Simulation summary

Formula & Symmetry & Functional & Calculated change of the functional's gap to the rock-salt form [eV] & Change of volume to the rock-salt form [%] \\
\hline
zinc-blende InAs & F-43m & the relaxation of a second structure type (r2SCAN+rVV10) & -0.13 & -19.5 \\
LiAt & P63mc & the relaxation of a second structure type (r2SCAN+rVV10) & -0.20 & -17.1 \\